CrK2Np2S6 (C2/m) / r2SCAN+rVV10 shifted to the HSE06 gap / calculated onset energy in excess of the band gap E_g 0.06 eV / direct absorption onset at α = 10 μm⁻¹ 1.61 eV / optical absorption coefficient for vertical transitions at a wavelength of 589 nm 12 per μm / ideal PCE at 0.5 μm absorber thickness (direct transitions only) 30.6 %